First-principles data

Calculations on S on C's site next to vanadium (V, which isn't a vacancy) on Si's site in 4H-SiC (P63mc) (4H polytype, charge 0, spin 3/2, on the quasi-cubic site of C and the quasi-cubic site of Si, about Cs symmetry, nucleus: S with 3 Si at 2.17 Å and 1 V at 2.30 Å, part of the defect, 2.3 Å from the atom with the most spin) with HSE06 yield a quadrupole coupling eQVzz/h of ³³S of 8.68 MHz, a field-gradient asymmetry η of 0.15, a net spin on the atom (in its Voronoi cell) of 0.067 electrons, a net s spin on the atom (in its PAW sphere) of -0.006 electrons, a net p spin on the atom (in its PAW sphere) of -0.023 electrons and a net d spin on the atom (in its PAW sphere) of 0.029 electrons. Calculations on a short-circuited Ru(0001)/HfO2(111)/Ru(0001) capacitor with a polar Pca2_1 film (6 cation planes thick, hcp Ru strained to fit the film, abrupt single-domain model, polarization counted from cubic fluorite, with 1/2 O removed and 1/2 N added for each outermost cation at its top interface, polarized toward the top interface) with PBEsol on r2SCAN+rVV10 geometries (remark: the same calculation in HSE06 missed its lab check) yield an electron barrier (interface that the polarization points away from) of 1.76 eV, an electron barrier (interface that the polarization points toward) of 1.66 eV, a hole barrier (interface that the polarization points away from) of 2.59 eV and a hole barrier (interface that the polarization points toward) of 2.69 eV. With LDA on r2SCAN+rVV10 geometries, we obtain for a free-standing (100) slab of tetragonal (P42/nmc) Hf0.5Zr0.5O2 with 8 cation layers (Miller indices referred to a 3.6 × 3.6 × 5.2 Å cell, alternating Hf and Zr planes, 2 O each replaced by 2 F per surface per 37 Å² cell) (remark: not checked against measurements; the bare film is only metastable; it may have no barrier to the lower form; only metastable) an energy change from the bare film (per O replaced by 2 F, taking up HF and giving off H2O, negative if favorable) of -2.543 eV. With rev-vdW-DF2, we obtain for the reaction HCl* + O* → OH* + Cl* on Si-terminated ZrSi2(021) (axes c < a < b) (remark: not checked against measurements) a reaction energy (each species adsorbed separately) of -1.39 eV. With rev-vdW-DF2, we obtain for Rh(CH2CHCH2)(CO)2 on Al/Rh-terminated RhAl(110) in the presence of preadsorbed C2H5 (4.0 × 10¹⁴ cm⁻²) (supercell area of 1.01 nm²) (remark: this method missed its lab check on clean surfaces; the layer rearranges into a higher form than its reference, and a lower one may exist) an adsorption energy (negative if bound) of -2.27 eV and a change in adsorption energy from the clean surface (positive if weaker) of 0.69 eV. Calculations on interstitial O in a stack of amorphous HfO2 and amorphous SiO2 between TiN(001) electrodes with 1.7 more O per nm² (9.4 Å from the electrode's outer plane at interface 1 (with the amorphous HfO2) and 2.8 Å from the boundary between the oxides, in the amorphous HfO2, 8.6×10¹³ per cm²) with LAK (remark: one site in one model; includes another atom's leaving its site; includes a wider rearrangement of the stack; only one void was searched; not checked against measurements) yield a formation energy at the electrode's Fermi level (against O2 molecules) of -6.53 eV. Calculations on the 40 In atoms in amorphous In-Ga-Zn oxide (In:Ga:Zn = 5:1:3) (defect-free, quenched sample 6) with LAK on r2SCAN geometries (remark: such values missed their lab check, which had only other elements; a learned potential made the glass) yield a mean size of the quadrupole coupling C_Q of ¹¹⁵In (over all) of 194 MHz, a mean size of the quadrupole coupling C_Q of ¹¹⁵In (over the 20 bonded to 5 O) of 214 MHz and a mean size of the quadrupole coupling C_Q of ¹¹⁵In (over the 20 bonded to 6 O) of 174 MHz. With rev-vdW-DF2, we obtain for an ordered monolayer of the amine C12H27N (R-NH2 → RNH2*, R = dodecyl) on bare GaN(10-10) (4.06 molecules per nm², 2 per cell) (remark: not checked against measurements; protons moved, so the layer isn't quite the equation's product) a reaction energy per molecule (from the uncoated surface and the gas, negative if favourable) of -2.81 eV and a reaction energy per area (from the uncoated surface and the gas, negative if favourable) of -11.4 eV/nm². With LAK ΔSCF on r2SCAN geometries, we obtain for the nearest metal to an H on metal at an O vacancy holding one H (charge -1; with two electrons trapped on metals) in low-density amorphous InGaZnO4 (5.24 g/cm³) (remark: not checked against measurements; a learned potential made the glass; without the cell's charged background, about 0.2 eV higher per unit of positive charge; some sites may ionize in a larger cell; some sites include a lasting rearrangement of the glass; most sites are probably less stable than at charge +1) a core-level Ga 2p binding-energy shift (relative to its element's mean in the defect-free film, mean over 16 sites where that is Ga) of -0.04 eV, a core-level Ga 2p binding-energy shift (relative to its element's mean in the defect-free film, lowest of 16 sites where that is Ga) of -0.51 eV, a core-level Ga 2p binding-energy shift (relative to its element's mean in the defect-free film, highest of 16 sites where that is Ga) of 0.52 eV and a core-level Ga 2p binding-energy shift (relative to its element's mean in the defect-free film, mean over the 13 sites where it's bonded to 3 O and 1 H) of 0.00 eV. Calculations on gaseous ScCl2(OSiMe3) (name: dichloro(trimethylsiloxo)scandium) with ωB97M-V//ωB97X-D3(BJ) yield a Sc 3d share of the extra electron's orbital in the relaxed anion of 56 %, a Sc 4s share of the extra electron's orbital in the relaxed anion of 28 %, a share of the extra electron's orbital in the relaxed anion that lies outside the free atoms' occupied shells of 15 % and a root-mean-square radius of the extra electron's orbital in the relaxed anion of 1.7 Å. Calculations on Zn on Ga's site next to interstitial H in zinc-blende GaP (F-43m) (charge -1, spin 1/2, about Cs symmetry, nucleus: H with 1 P at 1.51 Å, part of the defect, 4.08 Å from the atom with the most spin) with r2SCAN on HSE06 geometries (remark: this charge is never the stable one) yield an isotropic ¹H hyperfine coupling a of 425 MHz, an axial ¹H hyperfine coupling b (A∥ = a + 2b) of 0.96 MHz and a net spin on the atom (in its Voronoi cell) of 0.204 electrons. Calculations on a shorted capacitor of tetragonal (P4mm) KNbO3 (001) between Pt(001) electrodes (16 cation planes thick, ending in NbO2 below and KO above, fcc Pt strained to fit the film, abrupt single-domain model, polarized toward the top interface, planes counted from the interface that the polarization points away from) with r2SCAN+rVV10 (remark: not checked against measurements) yield a density of states at the Fermi level in cation plane 7 of 8.6e-05 per eV per cation, a density of states at the Fermi level in cation plane 8 of 1.1e-06 per eV per cation, a density of states at the Fermi level in cation plane 9 of 5.8e-05 per eV per cation, a density of states at the Fermi level in cation plane 10 of 1.1e-06 per eV per cation, a density of states at the Fermi level in cation plane 11 of 0.00038 per eV per cation and a density of states at the Fermi level in cation plane 12 of 7.9e-06 per eV per cation. With r2SCAN, we obtain for cleavage fracture on a (100) plane decorated with Sc_Ti substitutional defects in TiN (Fm-3m) (2.79 Sc/nm² (1 per 4 in-plane primitive cells), charge-neutral cell, cleavage between planes 2.12 Å apart, Ti and N outermost on both faces, Sc on the relaxed post-cleavage surface) a work function (of the face with Sc) of 2.46 eV. Calculations on an O atom (neighbours Ga at 1.88 Å (which has 4 O), Ga at 1.95 Å (5 O), In at 2.09 Å (5 O)) in In-Ga-O in the amorphous phase (In:Ga at. ratio 1:1) (quenched sample no. 5, free of defects, convolved with a 1 eV broadening function, energies calibrated on the observed peak of ZnO) with r2SCAN with half a core hole (remark: not checked against measurements; a learned potential made the glass) yield a peak cross-section of the O K-edge absorption (1st of 3 peaks) of 1.34 Mb, a peak cross-section of the O K-edge absorption (2nd of 3 peaks) of 0.68 Mb and a peak cross-section of the O K-edge absorption (3rd of 3 peaks) of 0.73 Mb. With r2SCAN, we obtain for the (100) surface of CdTe (F-43m) (19.7 Å slab, relaxed in the 1×1 cell, cut between atomic planes 1.64 Å apart, with Te outermost on one side and Cd on the other, on the side cut with Cd outermost, for the outermost Cd atom) (remark: the clean faces are a reconstruction, which may need heat to form; may depend on the slab's thickness) an outward displacement from the bulk site of -1.18 Å, a lateral displacement from the bulk site of 1.86 Å, a Bader charge of 0.37 e, a shortest Cd-Te distance of 2.999 Å and an atomic magnetic moment of 0.00 μB. With LAK on r2SCAN geometries, we obtain for an In atom (bonded to 6 O; to 5 O without the defect; 2.49 Å from the defect) at interstitial H (charge +1; as a hydroxyl; nearest metals In at 2.5 Å, In at 2.5 Å, In at 2.6 Å, In at 2.7 Å and In at 3.5 Å) in In-Zn-O in the amorphous phase (In:Zn at. ratio 1:2) (remark: such values missed their lab check, which had only other elements; a learned potential made the glass; includes a lasting rearrangement of the glass) a quadrupole coupling C_Q of ¹¹⁵In of -182 MHz. Calculations on a 3-layer stack of α-In2Se3-type Ga2Se3 (fourfold side down) in AbBcA BcCaB CaAbC stacking (stacking listed bottom to top, anions in uppercase) with LDA (remark: not checked against measurements; rough, as the gap is nearly or fully closed) yield a spacing between the facing atomic planes of layers 1 and 2 (from the bottom) of 2.972 Å and a spacing between the facing atomic planes of layers 2 and 3 (from the bottom) of 2.968 Å. Calculations on an N atom (in a molecule with no bond to the surface; bonded to 2 C and Zr; one of 4 alike) of intact adsorbed Zr(NEtMe)4 on (101) surface of α-cristobalite SiO2 bearing 2.4 trimethylsiloxy and 2.4 OH groups per square nanometer (0.61 nm⁻² coverage) with PBEsol ΔSCF on r2SCAN+rVV10 geometries (remark: not checked against measurements; one of several forms of this termination) yield a core-level N 1s binding-energy shift (relative to N bonded to 2 C and Zr in gaseous Zr(NEtMe)4) of -0.82 eV. Calculations on the Si-Cl pair (Si on Mo's site and Cl on Mo's site) in Mo (Im-3m) (108-site supercell, 3.25 Å apart, on lattice sites 3.15 Å apart, sharing 2 host neighbours) with r2SCAN yield a change in the relaxation volume on pairing of 0.4 Å³, a largest displacement of a host atom of 0.08 Å, a Bader charge of Si of -0.56 e, a shortest Si-Mo distance of 2.69 Å, a displacement of Si off the lattice site of 0.08 Å and a Bader charge of Cl of -0.79 e. Calculations on the V_Ga–Sn_Ga center in beta-Ga2O3 (C2/m) (charge -1, spin 1/2, on the Ga site with 4 O at a mean 1.84 Å and the Ga site with 4 O at a mean 1.84 Å, about Cs symmetry, nucleus: O with 3 Ga at 1.86 to 2.04 Å, 2.73 Å from the atom with the most spin, mean of 2 alike) with HSE06 (remark: this charge is never the stable one) yield a net p spin on the atom (in its PAW sphere) of 0.024 electrons. Calculations on an extra Sn atom in silicon-rich hydrogenated amorphous silicon nitride (SiN:H) with 13% H (charge 0, mean over cells' lowest sites) with DD-PBE0 on r2SCAN geometries (remark: not checked against measurements; the glass is a bond-switching model) yield a solution energy (against a free Sn atom) of -1.33 eV. With transition-state theory with Eckart tunneling on CCSD(T)//ωB97X-D3(BJ), we obtain for the gas-phase reaction HF + SiCl(OSiH3)3 → HCl + SiF(OSiH3)3 (second reactant: a molecular model of a chloride; surface modeled: silica) (remark: not checked against measurements) a log10 of the rate constant in cm³ molecule⁻¹ s⁻¹ (100 °C, high-pressure limit) of -31.4, a log10 of the rate constant in cm³ molecule⁻¹ s⁻¹ (200 °C, high-pressure limit) of -27.7, a log10 of the rate constant in cm³ molecule⁻¹ s⁻¹ (300 °C, high-pressure limit) of -25.2 and a log10 of the rate constant in cm³ molecule⁻¹ s⁻¹ (400 °C, high-pressure limit) of -23.4. Calculations on BCl2 adsorbed on the Rh (100) facet with rev-vdW-DF2 (remark: some starts fell apart, so it may be short-lived) yield a shortest bond from adsorbate B to surface Rh of 2.09 Å, a shortest bond from adsorbate Cl to surface Rh of 2.47 Å and a longest Cl-B bond length within the adsorbate of 2.01 Å. With r2SCAN+rVV10, we obtain for rutile-phase TiO2 containing 2 Al in place of Ti and 1 vacant O site per 8 formula units (RuO2-clamped (001) epitaxial film, most stable arrangement identified, space group Cm, ideal rutile axis convention with a ≤ b) (remark: not checked against measurements; the film keeps a shear from its dopants' order; undoped rutile TiO2 comes out much too soft; includes local shifts around the defects) an ionic polarization from formal charges of 11.2 μC/cm². With DD-PBE0 on r2SCAN geometries, we obtain for Co_i in amorphous ZnSnO3 (charge state q = +2, arithmetic mean over cells) (remark: not checked against measurements; a learned potential made the glass; charge or spin leaves the guest in some cells; an electronic state is unsure) a barrier to migrate 10 Å from its lowest site of 1.79 eV. Calculations on an O atom (neighbours Ga at 1.82 Å (which has 4 O), Zn at 1.89 Å (3 O), Ga at 1.91 Å (4 O); 2.81 Å from the defect) at an O vacancy (charge 0; the missing O was bonded to 2 Ga and 1 Zn; nearest metals Zn at 1.4 Å, Ga at 1.7 Å, Ga at 3.0 Å, Ga at 3.1 Å and Ga at 3.4 Å) in Ga-Zn-O in the amorphous phase (Ga:Zn at. ratio 1:1) with r2SCAN (remark: not checked against measurements; a learned potential made the glass; with the core hole its sign may differ) yield an initial-state O 1s binding-energy shift (relative to its element's mean in the defect-free film) of 0.39 eV and an initial-state O 1s binding-energy shift (relative to the same atom without the defect) of 0.56 eV. Calculations on the Re_Ti defect in rutile TiO2 (P4_2/mnm) (spin-polarized, total moment 1 μB at charge state +2 and 2 μB at charge state +1, not the lowest-energy structure but a metastable one at charge state +1) with HISS + one-dimensional multiphonon theory with HSE06 coupling (remark: depends on the cell's size; the host also self-traps holes; from an extrapolated curve; depends on where the coupling is taken; such values missed their lab check badly, and real capture can be far faster) yield a direct multiphonon capture cross-section at 300 K (hole capture at charge +1) of 4.9e-20 cm². Calculations on a Ga atom (bonded to 4 O; 2.64 Å from the defect) at an O vacancy holding one H (charge -1; as H on metal; the missing O was bonded to 3 Ga; nearest metals Ga at 1.8 Å, Ga at 1.8 Å, Ga at 2.0 Å, Ga at 3.3 Å and Ga at 3.6 Å) in amorphous In-Ga oxide (In:Ga = 1:5) with r2SCAN (remark: such values missed their lab check; a learned potential made the glass; metals trap two of the electrons, and in HSE06 such forms are almost never as stable as charge +1) yield a quadrupole coupling C_Q of ⁷¹Ga of 11.6 MHz and a field-gradient asymmetry η of 0.20. Calculations on interstitial C in Os (P63/mmc) (under 1 bar each of CH4 and H2, if no compound forms) with PBEsol on rescaled r2SCAN geometries (remark: the same calculation in r2SCAN missed its lab check on heats of solution) yield a log10 of the solubility in C atoms per host atom (100 °C) of -48.7, a log10 of the solubility in C atoms per host atom (400 °C) of -24.7 and a log10 of the solubility in C atoms per host atom (800 °C) of -13.4. Calculations on an ordered monolayer of the thiol C10H5F17S (R-SH → RS* + H*, R = 1H,1H,2H,2H-perfluorodecyl, H* on a surface anion) on bare rutile SnO2(110) (3.11 molecules per nm², 2 per cell) with rev-vdW-DF2 (remark: this kind of calculation missed its lab check; sensitive to the slab's thickness; such changes were mostly too negative) yield a change in work function on coating (the step in the vacuum level, with no band bending) of -0.23 eV. Calculations on the etch step (*Ge)3GeF + H2O(g) + H2O(g) → (*Ge)3Ge(OH) + HF(g) + H2O(g) (H2O replacing F, with a second H2O as the proton's relay) on Ge(111) with one F on each top Ge atom (1.25 nm² supercell) with ωB97M-V//r2SCAN+rVV10 with a CCSD(T) cluster correction (remark: r2SCAN+rVV10 missed its lab check on barriers) yield an activation barrier (from the adsorbed state) of 0.15 eV, a transition-state energy (relative to the separated reactants) of -0.79 eV, a reverse barrier (from the adsorbed products) of 0.23 eV and an overall barrier (largest rise from any state to a later one, desorption included) of 1.09 eV. Calculations on a Ga atom (with a share of the trapped electrons; neighbours O at 1.87, 1.87 and 1.91 Å; nearest metal Ga at 2.41 Å; 1.45 Å from the defect) at an O vacancy (charge 0; the missing O was bonded to 2 Ga and 1 Zn; nearest metals Ga at 1.4 Å, Ga at 1.6 Å, Zn at 2.3 Å, Ga at 2.8 Å and Ga at 3.2 Å) in Ga-Zn-O in the amorphous phase (Ga:Zn at. ratio 5:1) with HSE06 ΔSCF on r2SCAN geometries (remark: not checked against measurements; a learned potential made the glass) yield a core-level Ga 2p binding-energy shift (relative to its element's mean in the defect-free film) of -0.38 eV.